With r2SCAN with a full core hole, we obtain for an O atom (neighbours Zn at 1.98 Å (which has 4 O), In at 2.03 Å (6 O), In at 2.06 Å (5 O)) in amorphous indium gallium zinc oxide with an atomic ratio of In:Ga:Zn = 5:1:6 (defect-free, quenched sample 5, 1 eV broadening, energy scale calibrated to ZnO's measured peak) (remark: such values missed their lab check; a learned potential made the glass) an onset of the O K-edge absorption (where the cross-section reaches 0.25 Mb) of 530.82 eV, a centroid of the O K-edge absorption (over 528 to 548 eV) of 538.60 eV, a peak energy of the O K-edge absorption (1st of 3 peaks) of 533.4 eV, a peak energy of the O K-edge absorption (2nd of 3 peaks) of 536.7 eV and a peak energy of the O K-edge absorption (3rd of 3 peaks) of 538.5 eV.

Calculations on beryllium incorporated on the gallium sublattice in β-gallium sesquioxide (space group C2/m) (charge -1, at a 4-fold site of Ga, Cs symmetry) with HSE06 at r2SCAN's lattice yield a mean distance from Be to 3 O neighbours (for the defect's Be) of 1.659 Å.

Calculations on an ordered monolayer of the carboxylic acid C12H24O2 (R-COOH → RCOO* + H*, R = undecyl, H* on a surface anion) on adsorbate-free wurtzite-structure ZnO(10-10) with BEEF-vdW on rev-vdW-DF2 geometries (remark: this kind of calculation missed its lab check) yield a packing density with the lowest energy per molecule (out of 2.98, 3.98 and 4.47) of 2.98 molecules/nm².

Calculations on Nb at the Σ5 (210)[001] symmetric tilt grain boundary in fcc Cu (one solute atom per 0.86 nm²) with r2SCAN meta-GGA (remark: only its sign was checked against measurements) yield a Rice-Wang change in the work of separation per solute atom (negative if embrittling) (solute at its most stable site on either fracture surface) of 0.20 eV and a change in the work of separation per area (solute at its most stable site on either fracture surface) of 0.04 J/m².

With r2SCAN meta-GGA, we obtain for wurtzite Al0.67Sc0.33N with Ca on 2.08% of the cation sites and Si on 2.08% of the cation sites (stress-free, one quasi-random Al30Sc16SiCaN48 cell, uniform polarization reversal through the layered hexagonal structure) (remark: the same calculation in r2SCAN+rVV10 missed its lab check; real films switch at far lower fields) an intrinsic coercive field from the path's steepest slope (forward) of 14.3 MV/cm and an intrinsic coercive field from the path's steepest slope (backward) of 14.1 MV/cm.

Calculations on gallium vacancy in the vicinity of the interface between a pseudomorphic In0.5Ga0.5As layer and InP(001) (2.3 Å into the In0.5Ga0.5As from interface 1, at a site bonded to 4 As) with HSE06 hybrid DFT (remark: one site in one model; one charge is only metastable; the defect moves or rebonds away from this site; not converged with the cell's size; this method missed its lab check; includes rebonding) yield a vertical level above valence band of In0.5Ga0.5As (charge +2 to +1) of 0.10 eV, a relaxation energy after the vertical transition (charge +2 to +1) of 0.64 eV and a mass-weighted displacement ΔQ between the charge states (+2/+1) of 33.4 amu^½ Å.

With r2SCAN+rVV10 on rescaled rev-vdW-DF2 geometries, we obtain for Zr substituting for one Si atom at a depth of 2.6 Å in Si-terminated RhSi(011) (MnP structure) (axes b < a < c) (remark: the same calculation in rev-vdW-DF2 missed its lab check on pure metals) a substitution energy (Zr taken from solid Zr, Si returned to solid Si) of 0.43 eV.

With HSE06 hybrid DFT, we obtain for iridium incorporated on the hafnium sublattice in monoclinic hafnium(IV) oxide (space group P2_1/c) (charge +2, spin 3/2, about C1 symmetry, nucleus: O with 1 Ir at 1.86 Å and 2 Hf at 2.17 to 2.23 Å, 1.86 Å from the atom with the most spin) (remark: the ground state is unsure) a principal ¹⁷O hyperfine value (smallest in size) of 8.46 MHz, a principal ¹⁷O hyperfine value (middle in size) of -12.4 MHz, a principal ¹⁷O hyperfine value (largest in size) of -22.6 MHz and a core-polarization part of the isotropic ¹⁷O hyperfine coupling of 13.3 MHz.

Calculations on an O atom (neighbours In at 2.11 Å (which has 6 O), In at 2.14 Å (5 O), In at 2.15 Å (6 O), In at 2.25 Å (6 O)) in amorphous In2O3 (defect-free, quenched sample 6) with HSE06 ΔSCF on r2SCAN geometries (remark: not checked against measurements; a learned potential made the glass) yield a core-level O 1s binding-energy shift (relative to its element's mean in the defect-free film) of 0.44 eV.

Calculations on the gas-phase silylation VOCl3 + SiH2Cl2 → VO(SiHCl2)Cl2 + HCl with PW6B95-D3(BJ)//ωB97X-D3(BJ) (remark: not checked against measurements) yield an activation enthalpy at 298 K (from separated reactants, singlet path) of 150.8 kJ/mol.

Calculations on a perovskite (SrHfO3)_8 cell with 1 O missing and In occupying 2 of the Hf positions (lowest arrangement found, stress-free, space group Pm) with r2SCAN+rVV10 (remark: not checked against measurements) yield a share of O in the valence band edge of 0.88, a share of In in the valence band edge of 0.08, a share of O in the conduction band edge of 0.37, a share of In in the conduction band edge of 0.33, a share of Hf in the conduction band edge of 0.19 and a share of Sr in the conduction band edge of 0.12.

Calculations on an O atom (bonded to 2 Ga; to 1 In and 2 Ga without the defect; 3.68 Å from the defect) at an O vacancy holding two H (charge +2; as one H on metal and a hydroxyl; the missing O was bonded to 2 In and 1 Ga; nearest metals Ga at 1.9 Å, In at 2.7 Å, Ga at 3.0 Å, Ga at 3.2 Å and In at 3.4 Å) in In-Ga-O in the amorphous phase (In:Ga at. ratio 1:2) with r2SCAN meta-GGA (remark: not checked against measurements; a learned potential made the glass; without the cell's charged background, about 0.2 eV higher per unit of positive charge; with the core hole its sign may differ) yield an initial-state O 1s binding-energy shift (relative to its element's mean in the defect-free film) of -0.07 eV and an initial-state O 1s binding-energy shift (relative to the same atom without the defect) of -0.38 eV.

With r2SCAN+rVV10, we obtain for 5-atom Fe nanocluster on adsorbate-free beta-Si3N4(0001) (unreacted with the surface) (remark: this method missed its lab check; an atom lies within the surface; the surface is metastable, as it has a lower form) an energy of the heaped or upright form less the flat-lying form of 0.20 eV.

Calculations on an In atom (bonded to 6 O; 2.86 Å from the defect) at interstitial H (charge -1; as a hydroxyl; nearest metals In at 2.6 Å, Ga at 2.8 Å, In at 2.9 Å, Ga at 3.0 Å and In at 3.1 Å) in amorphous indium gallium zinc oxide with an atomic ratio of In:Ga:Zn = 2:3:1 with LAK on r2SCAN geometries (remark: such values missed their lab check, which had only other elements; a learned potential made the glass; metals trap two of the electrons, and in HSE06 such forms are almost never as stable as charge +1; includes a lasting rearrangement of the glass) yield a quadrupole coupling C_Q of ¹¹⁵In of 229 MHz.

With r2SCAN meta-GGA, we obtain for a Ga atom (with a share of the trapped electrons; neighbours O at 1.88, 1.89 and 1.95 Å; nearest metal Zn at 2.46 Å; 1.91 Å from the defect) at an O vacancy (charge 0; the missing O was bonded to 1 Ga and 3 Zn; nearest metals Zn at 1.2 Å, Ga at 1.9 Å, Zn at 2.3 Å, Zn at 2.6 Å and Zn at 3.6 Å) in amorphous indium gallium zinc oxide with an atomic ratio of In:Ga:Zn = 2:1:2 (remark: a learned potential made the glass) a gain of s electrons in the atom's sphere (relative to the same atom without the defect) of 0.12.

With r2SCAN meta-GGA, we obtain for an O atom (neighbours In at 2.11 Å (which has 4 O), In at 2.16 Å (5 O), In at 2.30 Å (5 O), In at 2.42 Å (6 O)) in amorphous indium gallium zinc oxide with an atomic ratio of In:Ga:Zn = 10:1:1 (defect-free, quenched sample 6) (remark: not checked against measurements; a learned potential made the glass) an initial-state O 1s binding-energy shift (relative to its element's mean in the defect-free film) of 0.62 eV.